HfZrO4 (Pc), W on Hf's site next to interstitial H, polar orthorhombic phase, Hf and Zr in alternate (001) planes, charge 0, spin 1/2, about C1 symmetry, nucleus: O with 1 W at 2.12 Å, 2 Zr at 2.16 to 2.30 Å and 1 Hf at 2.26 Å, 2.12 Å from the atom with the most spin
functional: DD-PBE0 on HSE06 geometries
¹⁷O Fermi contact term: 1.43 MHz
electron–nuclear dipolar coupling constant T for ¹⁷O (A∥ = A_iso + 2T): -4.31 MHz
spin density integrated over the atom's Voronoi cell: 0.036 electrons

palladium adatom on copper (110)
functional: transition-state theory on RPBE with r2SCAN+rVV10's prefactor
remark: the same calculation in r2SCAN+rVV10 missed its lab check on barriers
surface-diffusion hop rate per path, lowest-barrier direction, 25 °C: 4.6e+06 s⁻¹
surface-diffusion hop rate per path, lowest-barrier direction, 100 °C: 6.3e+07 s⁻¹
surface-diffusion hop rate per path, lowest-barrier direction, 250 °C: 1.2e+09 s⁻¹
surface-diffusion hop rate per path, lowest-barrier direction, 400 °C: 6.5e+09 s⁻¹

bare a-Al2O3, one impact of a neutral 25 eV H atom, incident along the normal, aimed at a point 0.1 Å from the highest Al atom, on a line that passes 0.10 Å from Al 0.5 Å below the top and 1.69 Å from O at the top, slab at 0 K, depths below the host's highest atom, negative above it
functional: r2SCAN molecular dynamics
remark: one trajectory, not a mean; a learned potential made the glass
E_kin,proj(t = 5.7 fs): 21.11 eV
E_kin,proj(t = 6.7 fs): 22.06 eV
E_kin,proj(t = 7.6 fs): 21.98 eV
E_kin,proj(t = 8.6 fs): 21.94 eV

cubic Y2O3 (Ia-3), vacancy of O next to a vacancy of O, charge 0
functional: r2SCAN meta-GGA
remark: leaves out electrons in basins with no nucleus
Bader charge on a single Y atom at 1.7 Å from the defect centre: 1.68 e
mean Bader charge on the 2 Y atoms in the lower-valued of 2 groups at 3.0 Å from the defect centre: 1.91 e
Y Bader charge averaged over 2 atoms of the type with the higher signed value among 2 types 3.0 Å from the defect center: 2.03 e
Bader charge on a single O atom at 3.3 Å from the defect centre: -1.47 e
⟨q_Bader⟩ over 4 O atoms at 3.5 Å from the defect centre: -1.48 e
⟨q_Bader⟩ over 2 Y atoms at 3.8 Å from the defect centre: 2.04 e

SrTiO3–SrHfO3 perovskite superlattice with (110) orientation, 2 and 2 cation planes in turn, stress-free, space group Pc
functional: r2SCAN+rVV10
remark: not checked against measurements
effective coordination number (ECN) of titanium: 5.5
maximum Ti displacement from the ideal position: 0.15 Å
average length of the bonds to hafnium: 2.061 Å
shortest Hf bond length: 2.043 Å
effective coordination number (ECN) of hafnium: 6
maximum Hf displacement from the ideal position: 0.05 Å

m-HfO2 (P21/c) with 1.56% Se on the anion sublattice, stress-free, Hf32O63Se cell
functional: DFT (PBEsol)
ε_r^S (static, mean): 19.2
smallest principal static relative permittivity, strain-clamped: 15.6
intermediate principal component of the static permittivity tensor (clamped): 19.8
highest principal static relative permittivity at constant strain: 22.0

formation of GeH(OH)2(ONH2) and GeH4 from NH2OH and GeH(OH)2(GeH3) in aqueous solution, undissociated molecules at 1 mol/L in pure water, no explicit solvent
functional: r2SCAN-D4/SMD//B3LYP-D4
remark: checked against only a few measurements
Gibbs free energy change for the reaction at 25 °C: -10.5 kJ/mol

Si2N2O (Cmc21), Bi on Si's site, net spin 0 μB at charge +1 and 1 μB at charge 0
functional: DD-r2SCAN
remark: such values missed their lab check
relaxation energy in charge state +1, from the equilibrium geometry of charge state 0: 1.32 eV
HR factor, q = +1, starting at the q = 0 geometry: 50
effective phonon energy at charge +1, +1/0 configuration coordinate: 22 meV
relaxation energy in charge state 0, from the equilibrium geometry of charge state +1: 1.33 eV
HR factor, q = 0, starting at the q = +1 geometry: 45
effective phonon energy at charge 0, +1/0 configuration coordinate: 25 meV

clean InAs(001)-β2(2×4), neutral Si atom on In's site, 2.96 nm² cell
functional: rev-vdW-DF2//r2SCAN+rVV10
remark: r2SCAN+rVV10 missed its lab check
E_seg (layer 6 → layer 2, fourfold site), negative if favorable: -0.07 eV
layer-6-to-layer-2 threefold-site segregation energy, negative if favourable: 0.34 eV
ΔE(6→4), negative when favorable: -0.12 eV

monoclinic ZrO2, chlorine–carbon complex (Cl_O–C_O), charge -2, spin 1/2, on the O site with 4 Zr at a mean 2.21 Å and the O site with 3 Zr at a mean 2.09 Å, about C1 symmetry, nucleus: Zr with 7 O at 2.02 to 2.31 Å, 3.27 Å from the atom with the most spin
functional: r2SCAN on HSE06 geometries
spin density integrated over the atom's Voronoi cell: 0.021 electrons

gaseous Cu(nacnac)(C2H4), name: (N,N'-dimethyl-2,4-pentanediiminato)(ethylene)copper
functional: binary-encounter-Bethe (BEB) theory on Hartree-Fock orbitals with an ωB97M-V threshold
remark: not checked against measurements
total electron-impact ionization cross section at 50 eV: 25.3 Å²
total electron-impact ionization cross section at 70 eV: 27.6 Å²
total electron-impact ionization cross section at 100 eV: 27.7 Å²
total electron-impact ionization cross section at 200 eV: 23.2 Å²
total electron-impact ionization cross section at 500 eV: 14.3 Å²
total electron-impact ionization cross section at 1000 eV: 8.92 Å²

a-InGaZnO (In:Ga:Zn = 1:1:2), O atom (bonded to 1 In and 3 Zn; to 1 In and 2 Zn without the defect; 3.90 Å from the defect) at interstitial H (charge +1; as a hydroxyl; nearest metals Zn at 2.3 Å, Zn at 2.4 Å, Ga at 2.8 Å, Zn at 3.1 Å and Ga at 3.2 Å)
functional: LAK on r2SCAN geometries
remark: such values missed their lab check; a learned potential made the glass
nuclear quadrupole coupling constant C_Q of ¹⁷O: 3.01 MHz